{"formula": "chromium tantalate (CrTaO4)", "sg": "P2/m", "xc": "r2SCAN+U", "ΔE_f [eV atom⁻¹]": -2.8}
{"formula": "(3 0 1) Sn4Sb surface", "sg": "I41/a", "xc": "r²SCAN", "specific surface energy [J/m²]": 0.3}
{"formula": "calcium metagermanate wollastonite", "sg": "P-1", "xc": "r2SCANh", "remark": "without LO-TO splitting", "top zone-centre optical mode [1/cm]": 963}
{"formula": "Sb2O(SeO3)2", "sg": "Imm2", "xc": "HSE06+D3", "ΔE_f [eV atom⁻¹]": -0.9}
{"formula": "Li2Mn2OF6", "sg": "P-1", "xc": "r2SCAN+U", "atomic volume [Å³/atom]": 11}
{"formula": "LiIn3GaP3TeS", "sg": "Imm2", "case": "temperature: 300", "xc": "r2SCAN+rVV10", "r2SCAN BTE lattice thermal conductivity along c at 300 K [W m-1 K-1]": 3.01}
{"formula": "LiBaBiTe", "sg": "P4/nmm", "xc": "r2SCAN+rVV10", "calculated bandgap [eV]": 0.0}
{"formula": "SbB3O6", "sg": "C2", "case": "gap: G0W0", "xc": "G0W0 from r2SCAN", "calculated lowest direct QP bandgap (G0W0, before subtracting the exciton binding energy) [eV]": 7.13}
{"formula": "(1 1 1) Ag2Sn2Te3 surface", "sg": "P21/c", "xc": "r2SCAN+rVV10", "remark": "perhaps lowered by a distortion", "specific surface energy [J/m²]": 0.3}
{"formula": "In3AsSe6", "sg": "P-1", "xc": "r2SCAN+rVV10", "net magnetic moment μ [μ_B/atom]": 0.0}
{"formula": "MgTe", "sg": "F-43m", "xc": "r²SCAN", "shear elastic modulus [GPa]": 14, "elastic modulus [GPa]": 37}
{"formula": "InSbSi2Se6", "sg": "P-31c", "xc": "r2SCAN+rVV10", "shear elastic modulus [GPa]": 16, "elastic modulus [GPa]": 42}
{"formula": "UFeC2", "sg": "P4/nmm", "case": "NSP calculation", "xc": "r²SCAN", "calculated bandgap [eV]": 0.0}
{"formula": "Pb2MnO4", "sg": "P-421c", "xc": "r2SCAN+U", "theoretical density [g/cm3]": 8.28, "formation energy with respect to competing phases [meV atom⁻¹]": 4}
{"formula": "(10-10) Ti2InP surface", "sg": "P63/mmc", "xc": "r²SCAN", "work function [eV]": 4.1}
{"formula": "LiAgAl2Se4", "sg": "I-4", "xc": "HSE06+D3", "calculated smallest valence-to-conduction band separation at the same k-point [eV]": 3.39, "theoretical density [g/cm3]": 4.42, "formation energy with respect to competing phases [meV atom⁻¹]": -3}